* ScAu on CdZnTe2(110): r2SCAN meta-GGA interface energy -0.23 J/m^2
* largely disordered CrSr on amorphous ZrO2, with 4.5 interfacial O atoms per nm²: r2SCAN meta-GGA (remark: a learned potential made the glass) work function of the separated electrode 2.935 eV
* amorphous Nb0.6Ta0.4O2.5/Si interface: r2SCAN with hybrid band edges (remark: a learned potential made the glass; this method failed its lab check) conduction-edge offset (barrier for electrons) 0.249 eV, valence-edge offset (barrier for holes) 3.689 eV
* Bi (0001) on a Ta-ended tungsten carbide-structured TaN (10−12) substrate: r2SCAN+rVV10 W_sep 2.18 J/m^2, min(W_sep, 2γ_metal) 0.62 J/m^2, contact angle θ 0 deg, interlayer distance at the interface 1.92 Å
* gallium replacing silicon at the interface between TiSi(101) and Si(001), 1.69×10¹⁴ cm⁻²: r2SCAN meta-GGA (remark: a nearly equal site gives another shift; an idealized interface; this method failed its lab check) interfacial segregation energy (Si bulk reference) -0.92 eV, segregation energy from bulk TiSi -0.69 eV, ΔE for impurity transfer (bulk Si → bulk TiSi) -0.23 eV, dopant-induced shift of the electron Schottky barrier -0.03 eV
* Lu/InP (100) contact: r2SCAN meta-GGA interface energy -2.76 J/m^2
* rhombohedral CdCN2 (01-12) grown on M'-GdTaO4 (001): r2SCAN+rVV10 W_sep 0.97 J/m^2, shortest interfacial contact distance 2.32 Å, interfacial dipole energy -0.31 eV
* R-3m RbLaSe2(10-14) on P63mc BeO(11-20): r2SCAN+rVV10 W_sep 0.43 J/m^2, shortest interfacial contact distance 2.48 Å, interfacial dipole energy -0.32 eV
* Co (0001) on a CaMoO4 (112) substrate: r2SCAN+rVV10 (remark: the interface didn't stay intact) interlayer distance at the interface 1.31 Å
* NiAl (110) on a polar orthorhombic hafnia-structured ZrO2 (110) substrate: r2SCAN+rVV10 (remark: this method failed a lab check: a work of adhesion's change between two substrates) W_sep 1.68 J/m^2, min(W_sep, 2γ_metal) 1.68 J/m^2, contact angle θ 99 deg
* AlAs/Zn0.25Mg0.75S on GaAs(110): HSE06+SOC valence band offset ΔEv (positive if lower in the second layer) 1.990 eV, computed energy gap of the first layer 1.969 eV, computed energy gap of the second layer 3.978 eV
* tetragonal MgSiAs2 (101)/tetragonal AgGaS2 (101), coincidence cell 3: r2SCAN+rVV10 with dielectric-dependent hybrid r2SCAN band edges (remark: this method missed its lab check) valence band offset ΔEv (positive if lower in the substrate) 0.42 eV, conduction band offset ΔEc (positive if lower in the substrate) -0.25 eV
* C2/c ZnSiO3(100) on P-3c1 Mg4Ta2O9(0001): r2SCAN+rVV10 with HSE06 band edges valence band offset ΔEv (positive if lower in the substrate) 0.27 eV, conduction band offset ΔEc (positive if lower in the substrate) -0.07 eV
* NbIr3/GaP (100) contact: r2SCAN with HSE06 band edges (remark: this method failed its lab check) Schottky barrier to the conduction band 0.87 eV, Schottky barrier to the valence band 1.37 eV
* largely disordered Cr3Y on amorphous HfO2 with 2 O/nm² between them: r2SCAN meta-GGA (remark: a learned potential made the glass; this method failed its lab check) gate electrode EWF 3.386 eV
* P213 FeSi(100) on P-3m1 Er2O2Se(0001): r2SCAN+rVV10 W_sep 1.63 J/m^2, shortest interfacial contact distance 1.81 Å, interfacial dipole energy 1.17 eV